cubic Fe in Im-3m (pure shear stress on the (112) plane in the [11-1] direction) was studied in DFT-PBEsol (remark: functionals differ widely for this metal; past the first instability in PBEsol), where its true (Cauchy) shear stress when sheared by 24.5% equals 15.2 GPa, its true (Cauchy) shear stress when sheared by 28% equals 16.3 GPa, its true (Cauchy) shear stress when sheared by 31.5% equals 17.1 GPa, its true (Cauchy) shear stress when sheared by 35% equals 17.3 GPa and its true (Cauchy) shear stress when sheared by 38.5% equals 16.8 GPa.
Within HSE06 ΔSCF, an O atom (bonded to 1 H at 0.96 Å, 1 Si at 1.67 Å and 1 Hf at 2.43 Å; bonded to the added H; 1.0 Å into the amorphous SiO2 from the interface) at interstitial H (charge +1; 1.3 Å into the amorphous SiO2 from the interface) in a stack of m-HfO2(001) on a-SiO2 (remark: atoms' shifts narrowly missed their lab check; one small model of the interface; includes this model's interface dipole) is found to have an O 1s XPS peak shift on the binding-energy scale, measured from the mean position inside the defect-free monoclinic-phase HfO2 of 3.51 eV.
Within r2SCAN ΔSCF on r2SCAN+rVV10 geometries, a C atom (bonded to 3 H and B, and to Ti of the surface; one of 2 alike) of intact adsorbed BMe3 on clean C54-TiSi2(001) slab (areal coverage of 0.64 per square nanometer) (remark: not checked against measurements; the thin slab distorts; the surface is metastable, as it has a lower form; a bond of the surface opens) is found to have a core-level C 1s binding-energy shift (relative to C bonded to 3 H and B in gaseous BMe3, after adding the adsorbate-free surface's work function) of -1.79 eV, an initial-state part of the C 1s shift (relative to C bonded to 3 H and B in gaseous BMe3, after adding the adsorbate-free surface's work function) of 0.93 eV and a final-state (screening) part of the C 1s shift (relative to C bonded to 3 H and B in gaseous BMe3, after adding the adsorbate-free surface's work function) of -2.72 eV.
Within PBEsol ΔSCF on HSE06 geometries, a Si atom (bonded to 1 O at 1.66 Å, 2 Si at 2.36 to 2.61 Å and 1 Ge at 2.40 Å; 1.4 Å from the defect's centre; 0.8 Å into the Si0.5Ge0.5 from the interface) at an O vacancy (charge 0; 0.4 Å into the Si0.5Ge0.5 from the interface) in a stack of SiO2/Si0.5Ge0.5(001) system with the in-plane lattice parameter fixed to that of Si (remark: atoms' shifts narrowly missed their lab check; one small model of the interface; the alloy is an ordered stand-in; the frozen core made Si's shifts 12% too large in test molecules) is found to have a Si 2p core-level shift (CLS) from the mean binding energy inside the Si0.5Ge0.5 in the absence of the defect of 1.02 eV, an initial-state contribution to the Si 2p core-level shift relative to the mean line position inside defect-free Si0.5Ge0.5 of 0.82 eV and a core-hole screening term in the silicon 2p photoemission shift from the mean line inside the Si0.5Ge0.5 before the defect is introduced of 0.20 eV.
Within r2SCAN-D4/SMD//B3LYP-D4, Si-H oxidation of SiF3-H by H2O2(aq) (3 additional explicit water molecules, 1 M etchant, stepwise oxidation) (remark: this method missed its lab check; the change with temperature is unreliable) is found to have a log10 of the Eyring rate constant per bond (s⁻¹) at 80 °C and 1 M etchant of 8.0.
H at a vacancy trap on the Si sublattice of hexagonal Ti3SiC2 in P63/mmc (nearest neighbors of H: 3 Ti) was studied in DFT (r2SCAN), where its d_min(H-Ti) equals 1.95 Å and its distance from H to the nearest ideal Si lattice site (vacant) equals 1.17 Å.
Within PBEsol on HSE06+D3(BJ) geometries, an S vacancy (charge -2; spin moment 2 μB; 1.5 Å into the monolayer MoS2 from the interface; nearest its centre are Mo at 2.3 Å, Mo at 2.4 Å and Mo at 2.5 Å) in a stack of amorphous HfO2 on monolayer MoS2 (remark: atoms' shifts narrowly missed their lab check; one small model of the interface) is found to have an average initial-state S 2p BE shift due to the defect for 2 atoms 3.2 Å from its center of -0.66 eV, an initial-state shift in the 1s binding energy of one oxygen atom caused by the defect centered 3.4 Å away of -0.12 eV, an initial-state shift in the 3d binding energy of one molybdenum atom caused by the defect centered 3.9 Å away of -0.60 eV, an initial-state shift in the 1s binding energy of one oxygen atom caused by the defect centered 3.9 Å away of -0.12 eV, an initial-state shift in the 3d binding energy of one molybdenum atom caused by the defect centered 4.0 Å away of -0.60 eV and an initial-state shift in the 4f binding energy of one hafnium atom caused by the defect centered 4.0 Å away of -0.06 eV.
Within PBE0-D3(BJ)/SMD//B3LYP-D4, the aqueous cleavage of the Si-C bond of SiF3-C(SiH3)3 (a cluster model of SiC or SiCO) by HF (3 further explicit waters, etchant at 1 mol/L, associative path) (remark: this method missed its lab check; the change with temperature is unreliable) is found to have a log10 of the Eyring rate constant per bond (s⁻¹) at 80 °C and 1 M etchant of -8.2.
Within RPBE//rev-vdW-DF2, SiClCH3* dissociation to CH3* + SiCl* on Mo5Si3(110)-Si (remark: not checked against measurements) is found to have a surface reaction energy ΔE, each adsorbate in its own cell of 0.41 eV.
Within RPBE//rev-vdW-DF2, H transfer to the surface (Si3H8* → SiH3SiH2SiH2* + H*) on the Si-terminated NiSi2(111) slab with a preadsorbed Ni layer of 15.6 atoms nm⁻² (1.15 nm² of surface per periodic cell) (remark: not checked against measurements; an adsorbate has partly split; it may split as it lands; an adsorbed state may be short-lived) is found to have a surface reaction energy ΔE, each adsorbate in its own cell of -0.55 eV.
Within PBEsol ΔSCF on r2SCAN+rVV10 geometries, a surface Co atom (bonded to 9 Co, and to B and Cl of the adsorbate; 0.1 Å above the adsorbate-free surface's top heavy atom; one of 3 alike) beside intact adsorbed BCl3 on clean (0001) surface of cobalt (areal coverage of 1.19 per square nanometer) (remark: its lab check passed, but had no case like this; its calibration, in a metal, may not carry over; at best metastable, as a reacted form is lower; about the mean of a spin-split line) is found to have a Co 2p3/2 BE (vs. E_F, one-point calibration to experiment) of 778.24 eV.
Within LAK ΔSCF on r2SCAN geometries, an In atom (with a share of the trapped electrons; neighbours O at 2.03, 2.26 and 2.30 Å; nearest metal Ga at 2.66 Å; 1.45 Å from the defect) at an O vacancy (charge 0; the missing O was bonded to 2 In and 1 Ga; nearest metals In at 1.4 Å, Ga at 1.8 Å, In at 2.9 Å, In at 3.3 Å and Zn at 3.5 Å) in amorphous mixed oxide of indium, gallium and zinc in the atomic proportions 3:1:1 (remark: not checked against measurements; a learned potential made the glass; includes a lasting rearrangement of the glass) is found to have an In 3d core-level binding energy shift relative to the In average in the defect-free film of 0.17 eV.
Within DFT-PBEsol, the band of the twist of CH2 bonded to C and N (mixed with the wag of CH2 bonded to C and N; the higher in wavenumber of 2 such; one mode per cell) at the reacting site before the step O-H* + O-SiH2(NEt2)* → (O)2SiH2* + HNEt2 (earlier: SiH2(NEt2)2 binds at O-H and loses NEt2 as HNEt2) on amorphous InGaZnO4 with 6.9 OH per nm² (1.2 nm² cell) (remark: such values missed their lab check in r2SCAN+rVV10; one small patch, and a learned potential made the glass) is found to have a harmonic normal-mode frequency of 1300 1/cm.
Within HSE06 on r2SCAN+rVV10 geometries, an NbOI2-type monolayer of NbOI2 (at +2% strain along the halogen-bridged axis with the other axis held, relaxed from a polar start) (remark: not checked against measurements) is found to have an in-plane 2D polarization of 107 pC/m and a metal-ion effective charge averaged over its polar off-centering of 9.4 e.
Within rev-vdW-DF2 on r2SCAN+rVV10 geometries, Bi adatom on free-standing 1L 1H-MoTe2 with one top-face Te atom exchanged for O (remark: not checked against measurements; assumes that the spin changes freely) is found to have an activation energy for passing through the sheet from above, starting from the landing site of 2.90 eV and an activation energy for passing through the sheet from below, starting from the landing site of 2.71 eV.
Within hybrid DFT (HSE06), Rh on Si's site in 4H-SiC in P63mc (4H polytype, charge -2, spin 3/2, on the hexagonal site of Si, about C3v symmetry, nucleus: Si with 4 C at 1.82 to 1.91 Å, 3.09 Å from the atom with the most spin, mean of 3 alike) is found to have a Voronoi spin population of the atom of 0.023 electrons, a local s-channel spin population (PAW-sphere projection) of 0.002 electrons, a PAW-sphere p spin population of the atom of 0.003 electrons and a d-projected spin magnetization within the atom's PAW sphere of 0.006 electrons.
a regular O atom (as a self-trapping site) near the interface of amorphous Al2O3 on amorphous InGaZn4O7 (5.6 Å into the amorphous InGaZn4O7 from interface 1, at a site bonded to 1 In + 2 Zn, Fermi level at the VBM of amorphous InGaZn4O7) was studied in DFT (r2SCAN) (remark: one site in one model; not checked against measurements), where its energy to form charge state 0 from the neutral as-built site equals 0.00 eV.
V_N near the Al0.5Ga0.5N/GaN(0001) interface, with the Al0.5Ga0.5N pseudomorphic (N-polar (000-1) GaN/Al0.5Ga0.5N interface 2, 1.5 Å into the Al0.5Ga0.5N, site with 2 Al and 2 Ga bonds) was studied in HISS (remark: one site in one model; a metastable level in HSE06; the same calculation in HSE06 missed its lab check), where its Fermi level position above the GaN VBM where the stable charge state changes between +3 and +2 equals 0.87 eV and its Fermi level position above the GaN VBM where the stable charge state changes between +2 and +1 equals 0.82 eV.
Si diffusion along the Σ9 (114)[1-10] symmetric tilt grain boundary in fcc Rh was studied in DFT-PBEsol (remark: the same calculation in r2SCAN missed its lab check), where its energy of substitutional Si above the most favourable Si configuration there equals 0.00 eV, its relative energy of the substitutional Si–vacancy pair on Rh sites, referenced to the most stable Si state there equals 1.13 eV and its relative energy of the Si interstitial or interstitialcy, referenced to the most stable Si state there equals 1.83 eV.
the step Mo(CO)6* → Mo(CO)5* + CO* on the tetragonal polymorph of MoSi2, (110) facet, Mo/Si-terminated was studied in RPBE//rev-vdW-DF2 (remark: this method puts whole depositions too far uphill; a pose with a barely broken bond is lower), where its surface reaction energy ΔE, each adsorbate in its own cell equals -2.19 eV.
interstitial O near the a-HfO2/a-InGaZnO4 interface (site in a-InGaZnO4 at 4.5 Å from interface no. 2, bound to 2 O in the +2 state and to 1 In plus 2 Zn in the -2 state) was studied in hybrid DFT (HSE06) (remark: one site in one model; this method missed its lab check), where its isotropic HFCC (17O) of the atom with the largest spin population, charge state +1 equals -49.6 MHz.
A Cl atom (bonded to Cl, and to O and Zr of the surface) of intact adsorbed Cl2 on hydroxylated monoclinic ZrO2 (-111) facet with 4.5 μ-OH groups per nm² (areal coverage of 0.75 per square nanometer) was studied in r2SCAN ΔSCF on r2SCAN+rVV10 geometries (remark: not checked against measurements; at best metastable, as a reacted form is lower; a bond of the surface opens; less sure, as electrons probably drifted into a level that the hole pulls down), where its Cl 2p3/2 core-electron binding energy shift (ΔCEBE) relative to Cl bound to Cl in an isolated Cl2 molecule equals -2.83 eV and its ΔBE_final-state(Cl 2p3/2) relative to Cl bonded to Cl in Cl2(g) equals -2.67 eV.
Within DFT (r2SCAN), C(i) migration in hexagonal Os in P63/mmc (at the highest-energy transition state for diffusion along [001], C coordinated by 3 Os) is found to have a d_min(C-Os) of 1.85 Å, a distance between the C atom and the closest Os site of the perfect lattice of 1.58 Å and a carbon hopping distance of 2.16 Å.
A Zn atom (bonded to 4 O; 3.75 Å from the defect) at interstitial H (charge -1; as H on metal; nearest metals Zn at 1.8 Å, Zn at 1.8 Å, Zn at 2.6 Å, Zn at 2.8 Å and Zn at 2.8 Å) in a-GaZnO (Ga:Zn = 1:5) was studied in DFT (r2SCAN) (remark: such values missed their lab check; a learned potential made the glass; usually not the lowest form at this charge), where its C_Q (e²qQ/h) of ⁶⁷Zn equals -19.2 MHz and its quadrupole asymmetry parameter η equals 0.79.